Calculated properties

## InGaZnO4 (amorphous, low density, 4.75 g/cm³), O atom (bonded to 2 In and 1 Zn; 3.63 Å from the defect) at interstitial H (charge -1; as a hydroxyl; nearest metals In at 2.7 Å, In at 2.8 Å, In at 2.8 Å, Ga at 2.8 Å and Ga at 2.9 Å)
r2SCAN results
remark: such values missed their lab check; a learned potential made the glass; it may ionize in a larger cell; metals trap two of the electrons, and in HSE06 such forms are almost never as stable as charge +1; includes a lasting rearrangement of the glass
¹⁷O quadrupolar coupling constant C_Q: 5.28 MHz
quadrupolar asymmetry: 0.41